Calculated properties

At the TASK level, a Si DB (3 N back-bonds) with As on the Si site, Si3N4 on polar GaN, near-interface (interface 2 between GaN (N face, (000-1)) and amorphous Si3N4, 1.0 Å into the Si3N4) (remark: one site in one model; one charge is only metastable; includes a wider rearrangement of the stack; the same calculation in HSE06 missed its lab check) shows a transition level above valence band of GaN (0/-2) of 3.14 eV and a transition level above valence band of GaN (-1/-2) of 3.17 eV.